Calculated properties

crystal, system, method, remark, lowest principal static dielectric constant, intermediate principal component of the diagonalized static dielectric tensor, largest principal static dielectric constant
rutile TiO2 with 2 In for Ti and 1 W for Ti in 8 formula units, "lowest arrangement found, stress-free, space group Imm2, the ideal rutile cell's axes a ≤ b, single domain at 0 K and fixed strain", DFT (PBEsol), "the same calculation in r2SCAN+rVV10 missed its lab check; a very soft mode makes the permittivity uncertain along one axis; the cell is polar, so this may be a frozen ferroelectric's response; undoped rutile TiO2 comes out much too soft", 23.6, 69.9, 405